Calculated properties

TaB2 in P6/mmm, Cl trapped at a vacancy of B, Cl next to 1 B
functional: PBEsol on rescaled r2SCAN geometries
remark: not checked against measurements; the real crystal is probably full of vacancies, unlike this ideal one; the small cell strains the interstitial, raising its energy
binding energy Eb between the vacancy and the Cl interstitial (zero-point vibrations omitted, positive if binding is favourable): 2.52 eV
Cl–vacancy binding energy (relative to interstitial Cl, positive for attraction, with r2SCAN ZPE correction): 2.55 eV

platinum dialuminide in Fm-3m, Cl bound to the Pt vacancy, Cl coordinated by 8 Al
functional: r2SCAN+rVV10 on rescaled r2SCAN geometries
remark: not checked against measurements; the lowest interstitial has a host atom off its site, which may take a high barrier to reach; in the undisturbed crystal it would dissolve less, bind to vacancies much more strongly and perhaps move faster
binding energy Eb between the vacancy and the Cl interstitial (zero-point vibrations omitted, positive if binding is favourable): 2.14 eV
Cl–vacancy binding energy (relative to interstitial Cl, positive for attraction, with r2SCAN ZPE correction): 2.14 eV